- Ta2C (P-3m1), La migration by the vacancy mechanism, on Ta's site, paired with a vacancy of Ta, rich limits set by the pure elements or spontaneous vacancies, ignoring other compounds: optB86b-vdW on r²SCAN geometries (remark: the same calculation in r2SCAN missed its lab check; diffusion in real samples may be far faster) activation energy of diffusion with equilibrium vacancies (Ta-rich) 7.50 eV, activation energy of diffusion with equilibrium vacancies (C-rich) 6.51 eV
- interstitial chlorine near the interface between amorphous Al2O3 and the underlying amorphous InGa3Zn2O8, 1.3 Å from interface 2 inside amorphous InGa3Zn2O8, coordinated by 1 Ga + 1 In + 1 Zn in the +1 charge state and by 1 Ga + 1 Zn in the -1 state: HSE (remark: one site in one model; includes a wider rearrangement of the stack; involves a charge at which the stack's own anions bond to each other; the defect moves or rebonds away from this site; not converged with the cell's size; this method missed its lab check) transition level above valence band of amorphous InGa3Zn2O8 (+1/-1) 1.67 eV, transition level below conduction band of amorphous InGa3Zn2O8 (+1/-1) 1.19 eV, transition level above valence band of amorphous Al2O3 (+1/-1) 1.29 eV, transition level below conduction band of amorphous Al2O3 (+1/-1) 4.15 eV